According to DFT-PBEsol, Cu4NiRu (space group P4/mmm) has an electronic DOS in a window of about ±0.4 eV centered on the Fermi energy of 0.822 states/eV per atom.

At the DFT-HSE06 level, Sb substituting for V in VRh3 (space group Pm-3m) (1 in 8) shows an electronic DOS in a window of about ±0.4 eV centered on the Fermi energy of 0.413 states/eV per atom.

According to HSEsol, InAl2Cu9 (space group Immm) has an electronic DOS in a window of about ±0.4 eV centered on the Fermi energy of 0.207 states/eV per atom.

According to MS-B86bl, Cu2UAs2 (space group P-3m1) has an electronic DOS in a window of about ±0.4 eV centered on the Fermi energy of 0.723 states/eV per atom, a spin polarization near the Fermi level of 89.58 % and a largest local spin magnetic moment μ_spin of 2.023 μB.

At the MGGAC level, a Pb_Pt center (8-fold site) in Pt2Te (space group C2/m) (1 in 24) shows an electronic DOS in a window of about ±0.4 eV centered on the Fermi energy of 0.411 states/eV per atom.

At the DFT-PBEsol level, a neutral Ag_Al center in AlAgYLa (space group F-43m) (32-atom cell) shows an electronic DOS in a window of about ±0.4 eV centered on the Fermi energy of 0.945 states/eV per atom.

According to DFT-PBEsol, a neutral Au-on-Sn antisite in Ca3Au9Sn2 (space group C2/m) (28-atom cell) has an electronic DOS in a window of about ±0.4 eV centered on the Fermi energy of 0.358 states/eV per atom.

According to r2SCAN+D3(BJ), a neutral Sc-on-Mg antisite in MgSc2Zn (space group P4/mmm) (32-atom cell) has an electronic DOS in a window of about ±0.4 eV centered on the Fermi energy of 0.956 states/eV per atom.

According to r2SCAN+rVV10, InAl2NAs2 (space group Cm) has an electronic DOS in a window of about ±0.4 eV centered on the Fermi energy of 0.054 states/eV per atom.

According to DFT-PBEsol, a Ta_Zr center (site 1 of 3) in Ga2Zr5C3 (space group C2/m) (1 in 15) (remark: doubtful: it relaxed to a cell whose proportions differ from the given one's by over 8%) has an electronic DOS in a window of about ±0.4 eV centered on the Fermi energy of 0.337 states/eV per atom.

According to HSEsol, a neutral K_i center in HgLiKF6 (space group P312) (27-atom cell) (remark: doubtful: the average over energy may be far from the value at the Fermi level itself, and can even change the other way) has an electronic DOS in a window of about ±0.4 eV centered on the Fermi energy of 0.449 states/eV per atom.

At the vdW-DF-C09 level, MnAu9Ag2 (space group P4/mmm) (remark: not the ground state) shows an electronic DOS in a window of about ±0.4 eV centered on the Fermi energy of 0.353 states/eV per atom, a spin polarization near the Fermi level of -21.98 % and a largest local spin magnetic moment μ_spin of 4.187 μB.

According to r2SCAN+SOC, Al4Ga3ZnLa2 (space group P-4m2) has an electronic DOS in a window of about ±0.4 eV centered on the Fermi energy of 0.371 states/eV per atom.

According to DFT-PBEsol, NbCs2Cl4Br2 (space group I4/mmm) has an electronic DOS in a window of about ±0.4 eV centered on the Fermi energy of 0.807 states/eV per atom, a polycrystalline shear modulus in the Voigt-Reuss-Hill approximation of 6.49 GPa, a Hill Young's modulus E_H of 16.50 GPa, a C11 of 22.83 GPa, a C12 of 5.83 GPa and a C13 of 8.50 GPa.

At the optB86b-vdW level, Y2Pd3Pt3Si (space group P1) shows an electronic DOS in a window of about ±0.4 eV centered on the Fermi energy of 0.311 states/eV per atom.

According to optB88-vdW, GaIn5S8 (space group I-4) has an electronic DOS in a window of about ±0.4 eV centered on the Fermi energy of 0.245 states/eV per atom.